1. ordered AlP0.25Sb0.75 (R3m), neutral vacancy on the Sb sublattice (V_Sb) (site 1 of 3), 32-atom supercell, referenced to the pure elements: hybrid DFT (HSE06) (remark: doubtful: it includes the strain energy of another functional's geometry) defect formation energy 3.85 eV
2. MgMnVP2O8F2 (P-1), neutral vacancy on the F sublattice (v_F), 30-atom supercell, referenced to the pure elements: WC (remark: doubtful: it includes the strain energy of another functional's geometry) defect formation energy 5.05 eV
3. ordered Cs0.5Rb1.5CuAs (Pm), neutral vacancy on the Rb sublattice (V_Rb) (next to 4 As, 2 Cs, 4 Cu and 5 Rb), 32-atom supercell, referenced to the pure elements: DFT (LDA) (remark: doubtful: it includes the strain energy of another functional's geometry) defect formation energy 1.23 eV
4. Pt12PdIn3 (P4/mmm), neutral Pd-on-In antisite defect (Pd_In) (site 2 of 2), 32-atom supercell, referenced to the pure elements: DFT (r2SCAN) defect formation energy 1.52 eV
5. ZrInSn (Cmcm), neutral vacancy on the In sublattice (V_In), 36-atom supercell, referenced to the pure elements: GAM (remark: doubtful: it includes the strain energy of another functional's geometry) defect formation energy 1.54 eV
6. SnGeSi4 (P-3m1), neutral vacancy on the Si sublattice (V_Si) (site 3 of 4), 36-atom supercell, referenced to the pure elements: DFT (r2SCAN) (remark: doubtful) defect formation energy 3.37 eV
7. Sn5Ge4Si3 (Cm), neutral Ge vacancy (next to 2 Ge and 2 Si), 36-atom cell, from the pure elements: hybrid DFT (HSE06) (remark: doubtful: it includes the strain energy of another functional's geometry) defect formation energy 0.58 eV
8. MgRhNiIn (F-43m), neutral In-on-Ni antisite defect (In_Ni), 32-atom supercell, referenced to the pure elements: DFT (PBEsol) defect formation energy 1.24 eV